TiV2MoO6 (R3), +1.2% biaxial strain in the (11-20) plane by GGA-PBEsol -> minimum optical phonon frequency ω$_{min}$ at the Γ point (imaginary modes negative) 157.5 cm⁻¹
BaAlInSe$_{2}$Te$_{2}$ (Ama2) by DD-RSH-CAM -> calculated energy band gap 3.01 eV
O (C2/m) by r2SCAN+D4 -> volume 11.7 Å³ per atom
PtAgCu2 (P2/m) by EAM (force field) (remark: without LO-TO splitting) -> top zone-centre optical mode 249 cm⁻¹
Ca4NPTe (Cmcm) by GGA-PBEsol (remark: without LO-TO splitting) -> top zone-centre optical mode 498 cm⁻¹
ordered Ga$_{0.5}$Al$_{0.5}$As$_{0.5}$Sb$_{0.5}$ (Pmc2$_{1}$) by PET-MAD-S 1.6+D3(BJ) (machine-learned potential) -> enthalpy of formation -0.33 eV per atom
MgScCu$_{2}$ intermetallic (Fm$\bar{3}$m) by r2SCAN-L -> calculated energy band gap 0.00 eV
Sc$_{5}$Co$_{4}$Ni intermetallic (P4/mmm), [100] axis strained uniaxially by +2.4% by SevenNet-l3i5 (machine-learned potential) -> energy relative to the unstrained structure 2.890 meV/atom, applied uniaxial stress (σ > 0 for tension) 2.490 GPa
titanium vanadium silicide TiVSi$_{2}$ (P2/m) by PET-OMAD-S (machine-learned potential) -> enthalpy of formation -0.49 eV per atom
zirconium titanium zinc silicide Zr$_{3}$Ti$_{3}$Zn$_{2}$Si (P$\bar{6}$2m) by HSE06 -> volume 18.2 Å³ per atom
zinc gallium scandium oxide Zn$_{2}$Ga$_{3}$ScO$_{8}$ (R$\bar{3}$m) by GGA-PBEsol -> static ε$_{r}$ 12.8
Mg2CdNd (Fm-3m) by PBEsol+SOC -> electronic DOS in a window of about ±0.4 eV centered on the Fermi energy 1.766 states/eV per atom, largest on-site spin moment 3.163 μ_B, maximum absolute m$_{orb}$ over all atomic sites 2.621 μ_B, Mg$_{3}$Nd–Cd$_{3}$Nd mixing energy (Fm$\bar{3}$m endmembers as reference) -0.358 meV/atom